Simulation summary

| Formula | Space group | Theory | ΔHf [eV atom⁻¹] |
|---|---|---|---|
| Tl2Cd3Se4 | Ibam, no. 72 | r²SCAN+rVV10 | -0.57 |